Simulation summary

PBE gives Sb₄SeS₂Te₃ in Cm a mixing energy relative to Sb₄Se₃Te₃ and Sb₄S₃Te₃ in the P1̄ structure of -1.613 meV per atom.